Calculated properties

With MS2, we obtain for K4ZnAsP (space group R3m) (+3% uniaxial strain along [11-20]) a calculated smallest direct gap of 1.174 eV.
In the lab, unstrained GaSb (phase not stated) shows a shear modulus of 34.2 GPa (isotropic average). In the lab, unstrained GaSb (sphalerite, F-43m) shows a Young's modulus of 76 GPa and a Poisson's ratio of 0.3. Calculations on gallium antimonide (space group F-43m) (on the lattice of InSb) with PET-OMAD-S (machine-learned potential) yield a shear modulus (Hill average) of 23.50 GPa, a Young's modulus (Hill average) of 52.31 GPa, an elastic constant C11 of 48.16 GPa, an elastic constant C12 of 9.71 GPa, an elastic constant C44 of 26.88 GPa and a Poisson's ratio (Hill average) of 0.113.
Calculations on Pb1 S1 Se1 Zn1 (space group R3m) with WC yield a mean electron mass of 0.46 electron masses.
With r2SCAN meta-GGA, we obtain for Ag2 Au4 Ni1 Pt1 (space group P4/mmm) a density of states within about 0.4 eV of the Fermi level of 0.457 states/eV per atom.
Calculations on YLuO3 (space group P3m1) (-3% biaxial strain in the (0001) plane, other dimensions held) with DFT (PBE) yield a mean electron mass of 0.57 electron masses.
With WC, we obtain for Tl3NbSe4 (space group I-43m) (on the lattice of Tl3VSe4) a hole mass (harmonic mean over directions) of 0.660 m_e.
Calculations on a sheet of Sb2Se2Te (+4.5% biaxial strain in its plane) with DFT (PBEsol) (remark: doubtful) yield an ionization potential of 5.22 eV.
With MACE-MPA-0+D3(BJ) (machine-learned potential), we obtain for SnZrSi2O8 (space group P3m1) a volume of 22.5 Å³ per atom.
Calculations on wurtzite aluminum arsenide (space group P6<sub>3</sub>mc) (+3% biaxial strain in the (0001) plane) with DFT (PBE) yield a strain normal to the (0001) plane of -1.242 %.
Calculations on Sr2HfMnO6 (space group P4/mmm) with MACE-MPA-0 (machine-learned potential) (remark: not the ground state) yield a lowest optical phonon at the zone centre (negative if imaginary) of -101.1 cm⁻¹.
Calculations on As1 In2 N1 (space group P3m1) with PET-MAD-S 1.6 (machine-learned potential) (remark: without LO-TO splitting) yield a top optical phonon of 539 cm⁻¹.
With SevenNet-l3i5 (machine-learned potential), we obtain for Ni1 Ta2 (space group Fm-3m) (remark: without LO-TO splitting) a top optical phonon of 174 cm⁻¹.